Relaxed structures from a DFT study of these cases:
- bulk wurtzite Ga0.67Sc0.33N; ordered alloy with zigzag chains of the rarer cation, stress-free
- bulk rock-salt TaC; stress-free
- a shorted capacitor of wurtzite Ga0.67Sc0.33N (0001) between C-ended TaC(111) electrodes; 8 cation planes thick, ordered alloy with zigzag chains of the rarer cation, rock-salt TaC strained to fit the film, abrupt single-domain model

They can include metastable forms, forms that only their symmetry keeps from distorting, and reference structures, such as a clean host or a free molecule. Many lattices were held, and may come from another functional. Learned potentials proposed many of the starting structures, and made any amorphous part.

A periodic stack of film and electrode (12 C, 16 Ga, 24 N, 8 Sc and 9 Ta atoms), relaxed in r2SCAN+rVV10 with its third lattice vector free:
69
Lattice="5.7246 0 0 -2.8623 4.9581 0 2.8799 -1.642 29.4573" pbc="T T T"
Ga 0.009 3.271 0.153
Ga 2.837 4.945 0.201
N 2.921 1.744 1.823
N 0.057 3.221 2.041
N 5.636 0.002 2.122
Sc 1.981 0.056 2.581
Ga 4.698 1.69 2.594
Ga 1.932 3.224 2.594
N 4.686 1.743 4.544
N 1.843 3.191 4.544
N 1.99 0.003 4.692
Sc 5.663 -0.007 5.147
Ga 2.865 1.685 5.22
Ga 0.002 3.26 5.18
N 0.075 3.194 7.131
N 2.936 1.75 7.157
N 5.637 -0.006 7.255
Sc 1.96 -0.011 7.723
Ga 4.775 1.679 7.787
Ga 1.904 3.271 7.789
N 4.713 1.742 9.731
N 1.847 3.204 9.733
N 1.996 -0.008 9.839
Sc 5.685 -0.007 10.342
Ga 2.873 1.675 10.363
Ga 0.01 3.27 10.37
N 2.945 1.74 12.307
N 0.082 3.199 12.312
N 5.662 -0.01 12.47
Sc 1.989 -0.009 12.935
Ga 4.775 1.685 12.961
Ga 1.915 3.252 12.96
N 4.701 1.76 14.901
N 1.84 3.173 14.901
N 2.02 -0.012 15.054
Sc 5.671 -0.012 15.442
Ga 2.883 1.681 15.576
Ga 0.021 3.252 15.574
N 5.625 -0.01 17.523
N 2.946 1.752 17.527
N 0.084 3.185 17.526
Sc 1.929 -0.011 18.042
Ga 4.794 1.642 18.176
Ga 1.93 3.296 18.175
C 4.794 1.65 20.219
C 1.932 3.294 20.219
C 1.932 -0.007 20.26
Ta 5.752 -0.01 21.133
Ta 2.889 1.643 21.154
Ta 0.028 3.295 21.153
C 3.846 -0.004 22.568
C 0.974 1.649 22.569
C 3.836 3.301 22.57
Ta 1.937 -0.005 23.795
Ta 4.816 1.632 23.799
Ta 1.952 3.319 23.801
C 2.877 1.647 25.044
C 0.014 3.305 25.043
C 5.74 -0.007 25.085
Ta 3.812 -0.005 26.266
Ta 0.949 1.653 26.253
Ta 3.812 3.308 26.257
C 1.916 -0.016 27.51
C 4.796 1.648 27.511
C 1.91 3.306 27.546
N 2.177 -0.01 28.918
Sc 5.754 0.014 28.932
N 4.662 1.873 28.914
N 1.799 3.097 28.972
